r2SCAN meta-GGA run on Hf1 O1 Zr1 in No. 14, (30-2) facet finished: work function = 3.2 eV
r2SCAN meta-GGA run on Ti1 V1 W2 in No. 71, (010) facet finished: work function = 4.8 eV
r2SCAN meta-GGA run on orthorhombic lanthanum titanium trioxide, (101) facet finished: work function = 2.7 eV
r2SCAN meta-GGA run on Hf3 O1 in No. 167, (11-20) facet finished: work function = 3.8 eV
r2SCAN meta-GGA run on Hf1 La3 Sb5 in No. 193, (11-20) facet finished: work function = 3.4 eV
r2SCAN meta-GGA run on CuAu-I-type MnPd, (110) facet finished: work function = 4.1 eV
r2SCAN meta-GGA run on In11 Se16 in No. 115, (001) facet finished: work function = 4.6 eV
r2SCAN meta-GGA run on Au4 Ga7 Y3 in No. 12, (001) facet finished: work function = 4.2 eV
r2SCAN+rVV10 run on HgGeSe in P21/m, (10-1) surface finished: work function = 4.4 eV
r2SCAN meta-GGA run on Ho1 In3 in No. 221, (211) facet finished: work function = 3.8 eV
r2SCAN meta-GGA run on Hf6 N1 Sc1 in No. 15, (001) facet finished: work function = 3.2 eV
r2SCAN meta-GGA run on Zr2Fe2Ni5 in C2/m, (001) surface finished: work function = 4.8 eV
r2SCAN+rVV10 run on SrPd5 in P6/mmm, (21-31) surface finished: work function = 4.2 eV
r2SCAN+rVV10 run on Tl5Hg2Te5 in C2/m, (11-1) surface finished: work function = 4.6 eV
r2SCAN meta-GGA run on Pt1 Y2 in No. 62, (011) facet finished: work function = 2.9 eV
r2SCAN meta-GGA run on Ag2 La1 Mg4 in No. 139, (321) facet finished: work function = 3.3 eV